DFT results

PET-MAD-S 1.6 (machine-learned potential) run on Pb2HFBr2 (#115) (remark: doubtful: it relaxed to a cell whose proportions differ from the given one's by over 8%; without LO-TO splitting) finished: highest optical phonon frequency at Γ = 627 1/cm